At the PBE+D3(BJ) level, PVSe2Te2 (P2/m) shows a mean bond length between the P site and its 6 nearest neighbours of 2.567 Å.